Computed values

compound	symmetry	functional	E_surf [J m⁻²]
tetragonal GaZn2LiSe4 (101) surface	I-42m, no. 121	r2SCAN+rVV10	0.6